[r²SCAN+rVV10//rev-vdW-DF2] the reaction Al(CH3)3* → Al(CH3)2* + CH3* on Al/Ir-terminated IrAl(110) precovered with 9.8 F per nm², 1.02 nm² cell (remark: the same calculation in rev-vdW-DF2 missed its lab check on clean surfaces' barriers; the layer has a lower arrangement that the search missed; the surface itself rearranges; the layer rearranges into a higher form than its reference, and a lower one may exist; the search may have missed a lower arrangement of the layer; may include a further rebuilding of the surface; the clean surface was searched harder than the layer; an earlier saddle may be higher; the clean surface's value is doubtful; it binds differently on the clean surface): difference in gas-referenced transition-state energy between the covered and clean surfaces (covered − clean) = -0.83 eV
[DFT-HSE06] ordered Hf0.5Zr0.5O2 [Pc, no. 7], W_Hf–Al_Zr, polar orthorhombic phase, Hf and Zr in alternate (001) planes, charge -1, spin 1, about C1 symmetry, nucleus: Al with 6 O at 1.89 to 2.08 Å, part of the defect, 3.19 Å from the atom with the most spin: ²⁷Al CQ = 2.54 MHz, asymmetry of the EFG tensor = 0.59, net spin within the atom's Voronoi cell = 0.005 electrons, s-orbital spin population in the atom's PAW sphere = 0.002 electrons, integrated p spin density inside the atomic PAW sphere = 0.001 electrons
[r²SCAN ΔSCF on r²SCAN+rVV10 geometries] HfO2(-111) (monoclinic, fluorinated, F coverage 18.3 nm⁻²), Zn atom (bonded to 2 C) of intact adsorbed ZnEt2, coverage 0.76 per nm² (remark: its lab check passed, but had no case like this; the surface is metastable, as it has a lower form; its calibration, in a metal, may not carry over; a bond of the surface opens): Zn 2p3/2 binding energy (referenced to the vacuum level of the adsorbate-free surface, calibrated to one measured line) = 1028.12 eV
[DFT-r2SCAN] GaSb (space group F-43m) doped with 5.5×10²⁰ cm⁻³ Y occupying 3.12% of the Ga sublattice, periodic array of neutral dopants, at the undoped r2SCAN+rVV10 lattice, site symmetry 3m, no spin-orbit coupling (remark: not checked against measurements; another form is close in energy, and other methods may prefer it): number of free charge carriers in the host bands per impurity atom = 0.00
[ωB97M-V//ωB97X-D3(BJ)] gas-phase dissociative ionization e⁻ + Ni(Me-amd)2 → Ni(Me-amd)⁺ + Me-amd + 2 e⁻, Me-amd: N,N'-dimethylacetamidinato (remark: not checked against measurements): 0 K thermochemical threshold energy = 10.00 eV
[DFT-r2SCAN] amorphous indium gallium zinc oxide with an atomic ratio of In:Ga:Zn = 1:4:1, O atom (bonded to 1 In and 2 Ga; 2.51 Å from the defect) at an O vacancy holding two H (charge +2; as one H on metal and a hydroxyl; the missing O was bonded to 2 Ga and 1 Zn; nearest metals Ga at 1.8 Å, Ga at 1.9 Å, Zn at 2.6 Å, Ga at 2.9 Å and Ga at 3.7 Å) (remark: such values missed their lab check; a learned potential made the glass): ¹⁷O quadrupolar coupling constant C_Q = 5.62 MHz, asymmetry ηQ of the quadrupole coupling tensor = 0.68
[r²SCAN+rVV10//rev-vdW-DF2] reaction HfCp(NH)* + H* → Hf(NH)* + CpH* on Hf/N-terminated HfN(100) (remark: the same calculation in rev-vdW-DF2 missed its lab check; the saddle is only one stage's, and another may be higher; DFT didn't follow the whole path): activation barrier with respect to the separately adsorbed reactants = 2.07 eV
[r²SCAN-D4//ωB97X-D3(BJ)] gas-phase dissociative ionization e⁻ + SePhCl → SePh⁺ + Cl + 2 e⁻ (remark: not checked against measurements): 0 K thermochemical threshold energy = 10.58 eV
[harmonic transition-state theory on r²SCAN+rVV10//rev-vdW-DF2] the reaction Al(N(CH3)2)2(dmap)* → Al(N(CH3)2)(dmap)* + N(CH3)2* on Al-terminated NiAl(100), dmap: 1-dimethylamino-2-propoxide (remark: the same calculation in rev-vdW-DF2 missed its lab check on barriers): 200 °C forward rate constant, log10(k/s⁻¹) = 4.8, 300 °C forward rate constant, log10(k/s⁻¹) = 6.1, 400 °C forward rate constant, log10(k/s⁻¹) = 7.0, log₁₀(k_−1/s⁻¹), reverse step, per site with θ = 1 for each reacting adsorbate, T = 300 °C = 1.9, log₁₀ of the surface reaction probability per collision from the gas phase at 300 °C = 0.0
[TASK on r²SCAN geometries] AlSb (space group F-43m) doped with 5.4×10²⁰ cm⁻³ Zn occupying 3.12% of the Al sublattice, periodic array of neutral dopants, at the undoped r2SCAN+rVV10 lattice, no spin-orbit coupling (remark: not checked against measurements): relative band velocity at EF (doped/undoped, with the dopant-array band-folding correction) = 0.99, fraction of spectral weight remaining in the unfolded band at the Fermi surface (FS) = 91 %, Zn-derived fraction of the band at the Fermi level EF = 2.2 %, pre-doping band weight on the replaced atom at EF = 0.4 %
[HSE06 on r²SCAN geometries] amorphous indium gallium zinc oxide with an atomic ratio of In:Ga:Zn = 3:2:1, O atom (neighbours Ga at 2.02 Å (which has 4 O), In at 2.17 Å (6 O), In at 2.23 Å (6 O), In at 2.23 Å (5 O); 2.44 Å from the defect) at an O vacancy holding one H (charge +1; as H on metal; the missing O was bonded to 2 In and 1 Ga; nearest metals Ga at 1.8 Å, In at 2.2 Å, In at 2.3 Å, In at 3.6 Å and Ga at 3.7 Å) (remark: such values missed their lab check; a learned potential made the glass): ¹⁷O quadrupolar coupling constant C_Q = 3.30 MHz, asymmetry ηQ of the quadrupole coupling tensor = 0.41
[DFT-PBEsol] Co (cobalt) [P6_3/mmc, no. 194], in tension along [2-1-13], other stresses relaxed (remark: not checked against measurements; in PBEsol an instability sets in before the peak): ε_eng at peak tensile stress = 10.6 %
[RPBE] Ru substituting for Si at the coincidence interface of C54 TiSi2(001) with Ru(0001), one solute atom per 0.79 nm², matched at 1:3 surface cells, rotated by 29.9°, Ru strained by 2% and 1.4%, with a the shortest axis and c the longest (remark: the same calculation in r2SCAN missed its lab check; an idealized interface, with no sites tried inside the Ru; the conductor would break within itself first): Rice-Wang strengthening energy per solute atom (positive = strengthening, negative = embrittling), solute remaining on the TiSi2 surface = -1.06 eV
[DD-r²SCAN] wurtzite AlN [P63mc], Al on N's site, net spin 2 μB at charge +2 and 3 μB at charge +1 (remark: such barriers missed their lab check, and real ones can be far lower): Marcus barrier for electron capture in charge state +2 = 0.94 eV, ΔEb for h⁺ capture (Marcus), initial charge state +1 = 0.75 eV
[DFT-HSE06] wurtzite gallium(III) nitride [P6_3mc, no. 186], Li_i–Ca_Ga, in its lowest form at each charge (remark: not checked against measurements): trace of the relaxation volume tensor for q = +1, EF at the VBM = 14.7 Å³, relaxation volume in charge state +1 with the Fermi level at the conduction band minimum = 20.8 Å³, strain derivative of the defect formation energy, dE_f/dε, for biaxial tension in the (001) plane, q = +1, EF at the VBM = -353 meV/%, strain sensitivity of the defect formation energy under [100] uniaxial tensile stress, signed minimum over orientations (q = +1, Fermi level at VBM) = -129 meV/%, max. dE_f/dε over orientations (uniaxial stress ∥ [100], tensile ε > 0, q = +1, EF = E_VBM) = -100 meV/%
[r²SCAN with a full core hole] amorphous In-Ga-Zn oxide (In:Ga:Zn = 2:3:1), O atom (neighbours Ga at 1.79 Å (which has 4 O), In at 2.09 Å (6 O); 3.47 Å from the defect) at an O vacancy (charge +2; the missing O was bonded to 1 In, 1 Ga and 1 Zn; nearest metals In at 2.8 Å, Zn at 2.9 Å, Ga at 3.1 Å, In at 3.3 Å and Ga at 3.5 Å) (remark: such values missed their lab check; a learned potential made the glass; includes a lasting rearrangement of the glass): E_onset(with defect) − E_onset(without defect) for the same atom's O K-edge absorption = 0.04 eV, ΔE_centroid (O K-edge XAS, relative to the same atom without the defect) = 0.22 eV
[r²SCAN+rVV10] one Mn adatom at the A step of Au(111), the step with a square microfacet (remark: this method missed its lab check on metal adatoms): E_ads at the step foot (vs. free atom, negative = bound) = -3.748 eV
[DD-PBE0 on HSE06 geometries] wurtzite zinc(II) oxide [P6_3mc, no. 186], Mg_Zn–Ag_Zn, charge 0, spin 1/2, about C1 symmetry, nucleus: Mg with 4 O at 1.92 to 1.96 Å, part of the defect, 3.37 Å from the atom with the most spin (remark: the isotropic part lacks core polarization): isotropic HFCC of magnesium-25 = 0.63 MHz, axial component b of the ²⁵Mg hyperfine tensor (A∥ = A_iso + 2b) = -0.12 MHz
[r²SCAN+rVV10] Si(100)-(2×1):I with one I on each dimer atom, etch step F(g) → F (on its neighbour Si), with none of the surface's bonds parted (the first reaction of F• near the Si-Si dimer bond of (*Si)2(*SiI)SiI), 1.18 nm² cell (remark: not checked against measurements; includes the strain of a crowded layer; its electronic state is in doubt): E(product) − E(separated reactants) = -2.95 eV
[RPBE] CoAl (cobalt aluminide) [Pm-3m, no. 221], in compression along [110], other stresses relaxed (remark: not checked against measurements): ideal compressive strength σc (first local maximum in true stress) = 25.0 GPa, compressive engineering strain at peak stress = 12 %
[transition-state theory with Eckart tunneling on ωB97M-V//ωB97X-D3(BJ)] homogeneous gas-phase protolytic reaction between WOCl4 and CH3CH2OH producing WO(CH3CH2O)Cl3 and HCl (remark: this method missed its lab check on rates; overstated, as the saddle lies below the reactants): common logarithm of the limiting high-pressure reaction probability per collision at 100 °C = -4.2, common logarithm of the limiting high-pressure reaction probability per collision at 200 °C = -4.5, common logarithm of the limiting high-pressure reaction probability per collision at 300 °C = -4.6, common logarithm of the limiting high-pressure reaction probability per collision at 400 °C = -4.7
[DFT-r2SCAN] low-density amorphous structure of InGaZnO4 at 5.53 grams per cubic centimetre, O atom (bonded to 1 In, 1 Ga and 1 Zn; 2.99 Å from the defect) at an O vacancy with one H 2.7 Å away (charge -1; as H on metal; the missing O was bonded to 1 Ga and 2 Zn; the metals nearest to the vacant site are Ga at 1.4 Å, Zn at 1.8 Å, Ga at 2.9 Å, Zn at 3.4 Å and Ga at 3.7 Å) (remark: not checked against measurements; a learned potential made the glass; metals trap two of the electrons, and in HSE06 such forms are almost never as stable as charge +1; without the cell's charged background, about 0.2 eV higher per unit of positive charge; with the core hole its sign may differ): initial-state O 1s core-level binding energy shift relative to the O average in the defect-free film = -0.42 eV, initial-state O 1s core-level binding energy shift relative to the same atom in the defect-free structure = 0.11 eV
[r²SCAN with HSE06 band edges] ordered Sc0.125Al0.875N [Cm, no. 8], Pd_Al center, an ordered alloy, on the 2a site with 4 N neighbours at a mean 1.91 Å, in the growth that favours it most, with chemical potentials relative to the elements of -0.13 eV for Pd and -2.23 eV for Al (remark: the host itself is unstable; the chemical potentials are unsure; not checked against measurements): ΔEf(q = +2) with the Fermi energy at the VBM = 2.52 eV, ΔEf(q = +1) with the Fermi energy at the VBM = 3.36 eV, ΔEf(q = 0) with the Fermi energy at the VBM = 4.94 eV, ΔEf(q = -1) with the Fermi energy at the VBM = 7.36 eV, ΔEf(q = -2) with the Fermi energy at the VBM = 10.75 eV, formation energy ΔEf with the Fermi level at the center of the bandgap = 4.68 eV
[r²SCAN on HSE06 geometries] m-zirconium oxide, Nb_Zr–Hf_Zr, charge -1, spin 1, about C1 symmetry, nucleus: O with 3 Zr at 2.14 to 2.22 Å and 1 Nb at 2.27 Å, 2.27 Å from the atom with the most spin: CQ(¹⁷O) = -1.19 MHz, net spin within the atom's Voronoi cell = 0.045 electrons